DFT results

Crystal & Symmetry & Case & Theory & Remark & Result \\
\hline
(0001) surface of β-Si3N4 bearing 6.0 NH2 and 6.0 NH per square nanometer & - & band of the rock of CH3 bonded to N (the 3rd highest in wavenumber of 3 such; 2 modes per cell) at the reacting site after the step N-Hf(NH2)(NMe2)2* + NH3 → N-Hf(NH2)2(NMe2)* + HNMe2 (earlier: Hf(NMe2)4 binds at N-H and loses NMe2 as HNMe2, then NH3 replaces the grafted group's NMe2 with NH2, releasing HNMe2), 1.5 nm² cell & PBEsol & not checked against measurements; another conformer than in r2SCAN+rVV10; the product may have lower forms & infrared intensity (per cell, field normal to the surface) 0.1 km/mol \\
amorphous In-Ga mixed oxide with a molar In-to-Ga ratio of 1:2 & - & O atom (of those within 4 Å) whose 1s level changes most at an O vacancy (charge 0) & r2SCAN ΔSCF & not checked against measurements; a learned potential made the glass; some sites may ionize in a larger cell; some sites include a lasting rearrangement of the glass & core-level O 1s binding-energy shift (relative to its element's mean in the defect-free film, mean over the 3 sites where it's bonded to 2 In and 2 Ga) -0.01 eV; core-level O 1s binding-energy shift (relative to its element's mean in the defect-free film, mean over the 14 sites where it's bonded to 1 In and 2 Ga) 0.04 eV \\
the reaction CH2CC* → CHCC* + H* on Al/Cu-terminated η2-CuAl(001) (axes b < c < a) & - & - & r2SCAN+rVV10//rev-vdW-DF2 & not checked against measurements & reaction energy (each species adsorbed separately) 0.63 eV \\
dissociation of adsorbed Al(CH3)2Cl into adsorbed Al(CH3)Cl and CH3 on the Al/Sc-terminated Al3Sc(111) surface bearing 2.5 acetylacetonate (acac) per nm² & - & 2.03 nm² cell, acac: acetylacetonate & optB88-vdW//rev-vdW-DF2 & the same calculation in rev-vdW-DF2 missed its lab check on clean surfaces' barriers; the barrier may be too high, as the path starts above the reactants' lowest state; it binds differently on the clean surface; the clean surface's cell may differ in width & energy of the transition state less that on the clean surface, both relative to the gas 0.70 eV \\
the gas-phase protolysis Rh(CH2CHCHCH2)Cp + PH3 → Rh(CH2CHCHCH2)(PH2) + CpH & - & - & transition-state theory with Eckart tunneling on ωB97M-V//ωB97X-D3(BJ) & this method missed its lab check on rates & log10 of the rate constant in cm³ molecule⁻¹ s⁻¹ (100 °C, high-pressure limit) -33.2; log10 of the rate constant in cm³ molecule⁻¹ s⁻¹ (200 °C, high-pressure limit) -29.0; log10 of the rate constant in cm³ molecule⁻¹ s⁻¹ (300 °C, high-pressure limit) -26.3; log10 of the rate constant in cm³ molecule⁻¹ s⁻¹ (400 °C, high-pressure limit) -24.3 \\
amorphous Ga-Zn oxide (Ga:Zn = 5:1) & - & O atom (bonded to 2 Ga and 1 Zn; 3.02 Å from the defect) at an O vacancy (charge +2; the missing O was bonded to 3 Ga; nearest metals Ga at 1.5 Å, Ga at 2.0 Å, Ga at 2.8 Å, Ga at 3.0 Å and Ga at 3.4 Å) & r²SCAN & such values missed their lab check; a learned potential made the glass & quadrupole coupling C_Q of ¹⁷O 4.95 MHz; field-gradient asymmetry η 0.56 \\
cubic gallium(III) arsenide & - & interstitial C atom, net spin 1 μB at charge +1 and 2 μB at charge 0, in a metastable form at charge +1 & DD-r2SCAN & the spin is unsure; such values missed their lab check & relaxation energy (charge +1, from the geometry of charge 0) 0.12 eV; Huang Rhys factor (charge +1, from the geometry of charge 0) 6.0; effective phonon energy (charge +1, along the +1/0 configuration coordinate) 20 meV; relaxation energy (charge 0, from the geometry of charge +1) 0.15 eV; Huang Rhys factor (charge 0, from the geometry of charge +1) 6.5; effective phonon energy (charge 0, along the +1/0 configuration coordinate) 22 meV \\
ZnTe (F-43m) with N on 6.25% of the Te sites (1.1×10²¹ cm⁻³) & - & periodic array of neutral dopants, at the undoped r2SCAN+rVV10 lattice, no spin-orbit coupling & r²SCAN & not checked against measurements & Fermi level below the valence band edge (undoped host with as many holes in rigid bands) 0.252 eV; density of states at the Fermi level (undoped host with as many holes in rigid bands) 7e+21 per eV per cm³ \\
bare (111)-oriented iridium surface & - & ordered monolayer of the alcohol C18H38O (R-OH → RO* + ½ H2, R = octadecyl), 5.24 molecules per nm², 1 per cell & optB88-vdW on rev-vdW-DF2 geometries & this kind of calculation missed its lab check; such changes were mostly too negative; noisy by about 0.05 eV & change in work function on coating -1.17 eV \\
Ta2C & P-3m1 & Be migration by the vacancy mechanism, on Ta's site, paired with a vacancy of Ta & r²SCAN & - & Bader charge of Be (at the transition state) 1.45 e; magnetic moment of Be (at the transition state) 0 μB; relaxation volume (at the transition state) -5.5 Å³; shortest Be-C distance (at the transition state) 1.93 Å \\
alpha-cristobalite SiO2 (101) surface carrying 4.9 × 10¹⁴ single silanols/cm² & - & band of the rock of CH3 bonded to Si (mixed with the antisymmetric Si-C stretch of CH3 bonded to Si; the 2nd highest in wavenumber of 3 such; 2 modes per cell) at the reacting site after the step O-H* + SiMe3(NMe2) → O-SiMe3* + HNMe2, 1.6 nm² cell & HSE06-D3(BJ) & not checked against measurements; the product may have lower forms & infrared intensity (per cell, field normal to the surface) 1.5 km/mol \\
O_i defect in amorphous In-Zn oxide, cation ratio In:Zn = 5:1 & - & at a site where it rests at charge 0 as a peroxide ion, with O bonded to Zn at 2.02 Å, Zn at 2.04 Å, In at 2.26 Å, and O bonded to In at 2.14 Å, In at 2.15 Å & HISS & a learned potential made the glass; not checked against measurements, and a related check on crystals missed; one site in one model; includes a lasting rearrangement of the glass & transition level below conduction band (0/-2) 1.16 eV; transition level above valence band (0/-2) 1.65 eV \\